Calculated properties

monoclinic AlB₄N₄P (Cm)
functional: GGA-PBEsol
formation energy referenced to the Imm2 phases of B₅N₄P and Al₅N₄P: 56.67 meV atom⁻¹

monoclinic Al₄BN₄P (Cm)
functional: GGA-PBEsol
remark: doubtful: the cell and its end members may not have kept one structure
formation energy referenced to the Imm2 phases of B₅N₄P and Al₅N₄P: 166.8 meV atom⁻¹